Computed values

formula; symmetry; method; lowest zone-centre optic mode frequency (negative when imaginary) [cm-1]
GaAl2As3; No. 156; GGA-PBEsol; 57.64